tetragonal Cd$_2$SnSiAs$_4$ (I-42m) by PET-MAD-S 1.6 (machine-learned potential) → min. optical phonon freq. at Γ (imag. as negative) 56.69 1/cm, lattice thermal conductivity at room temperature, averaged over x, y and z 7.535 W/(m·K), phonon thermal conductivity perpendicular to the c-axis at room temperature 8.116 W/(m·K), κ$_L$ along the c axis at room temperature 6.373 W/(m·K), Tr(κ$_L$)/3 at room temperature with zero isotopic mass variance 7.697 W/(m·K)
tetragonal BeZnGe$_2$As$_4$ (I-4), +4.5% shear strain between [100] and [001] by HSE06 → min. optical phonon freq. at Γ (imag. as negative) 89.86 1/cm
Sn2Si3C4Ge (P3m1), +1% uniaxial strain along [11-20], other dimensions held by PBEsol → min. optical phonon freq. at Γ (imag. as negative) 68.26 1/cm
orthorhombic In$_5$As$_3$SO$_2$ (Pmm2), -1.6% uniaxial strain along [100] by r2SCAN → min. optical phonon freq. at Γ (imag. as negative) -28.45 1/cm
orthorhombic tantalum tungsten silicide (TaW$_3$Si$_8$) (Pmmm) by MACE-MPA-0 (machine-learned potential) → min. optical phonon freq. at Γ (imag. as negative) 112.1 1/cm
cubic lithium silver silicide (LiAg$_2$Si) (Fm-3m), on the lattice of LiCu2Si by WC → min. optical phonon freq. at Γ (imag. as negative) 199.8 1/cm
monoclinic calcium lanthanum tantalum oxide (Ca$_2$LaTaO$_6$) (C2/m) by PBEsol → min. optical phonon freq. at Γ (imag. as negative) -38.64 1/cm, mean electronic dielectric constant ε$_∞$ 4.510, orientationally averaged refractive index in the long-wavelength limit 2.124
cubic magnesium cadmium sulfide (MgCd$_3$S$_4$) (P-43m), -2.4% biaxial strain in the (001) plane by r2SCAN → min. optical phonon freq. at Γ (imag. as negative) 52.03 1/cm